DFT results

Crystal; Case; Theory; Remark; Result
In-Ga-O in the amorphous phase (In:Ga at. ratio 1:2); "Ga atom (bonded to 5 O; 3.56 Å from the defect) at an O vacancy (charge 0; the missing O was bonded to 1 In and 2 Ga; nearest metals Ga at 1.5 Å, In at 1.9 Å, Ga at 2.4 Å, In at 3.2 Å and Ga at 3.6 Å)"; r2SCAN; "not checked against measurements; a learned potential made the glass; with the core hole its sign may differ"; "initial-state Ga 1s core-level shift (CLS) from the mean Ga binding energy in the defect-free film 0.24 eV; Ga 1s binding energy shift in the initial-state approximation, relative to the same atom without the defect 0.02 eV"
reactant complex (RC) of the protolysis HfF4(g) + PH3(g) → Hf(PH2)F3(g) + HF(g); singlet; ωB97M-V//ωB97X-D3(BJ); not checked against measurements; enthalpy minus the summed enthalpies of the isolated reactants, all at 298 K -39.1 kJ mol⁻¹
Ga-Zn-O in the amorphous phase (Ga:Zn at. ratio 1:1); "O atom (bonded to 1 Ga and 2 Zn; 2.95 Å from the defect) at an O vacancy (charge 0; the missing O was bonded to 1 Ga and 2 Zn; nearest metals Ga at 1.5 Å, Zn at 1.6 Å, Zn at 1.7 Å, Zn at 3.5 Å and Zn at 3.6 Å)"; r2SCAN; "not checked against measurements; a learned potential made the glass; with the core hole its sign may differ"; "initial-state O 1s core-level shift (CLS) from the mean O binding energy in the defect-free film -0.31 eV; O 1s binding energy shift in the initial-state approximation, relative to the same atom without the defect 0.06 eV"
initially bare TiN(100), then modified (N replaced by O: 2.8 per nm²); recoil ejection of TiO2 from the surface, kick along the outward normal to the group TiO2 as a whole with ligands that it shared with its neighbours, which has 3 Ti-N and 8 O-Ti bonds to the surface and whose Ti lies 0.22 Å below the highest atom, 0.71 nm² cell at 0 K, one trajectory after a recoil of 16.18 eV; r2SCAN molecular dynamics; -; "restoring force on TiO2 at 8.63 fs 4.07 eV/Å; restoring force on TiO2 at 17.86 fs 5.48 eV/Å; restoring force on TiO2 at 27.6 fs 6.26 eV/Å; restoring force on TiO2 at 40.03 fs 4.37 eV/Å; restoring force on TiO2 at 53.67 fs 2.19 eV/Å; restoring force on TiO2 at 69.93 fs 3.68 eV/Å"